First-principles data

LAK on r2SCAN geometries predicts that an O atom (bonded to 1 In, 1 Ga and 1 Zn; 3.74 Å from the defect) at interstitial H (charge +1; as a hydroxyl; nearest metals Ga at 2.4 Å, In at 2.7 Å, Zn at 2.9 Å, In at 2.9 Å and Zn at 3.2 Å) in reduced-density amorphous InGaZnO$_{4}$ (ρ = 4.75 g cm⁻³) (remark: such values missed their lab check; a learned potential made the glass) has a quadrupole coupling C_Q of ¹⁷O of 4.53 MHz.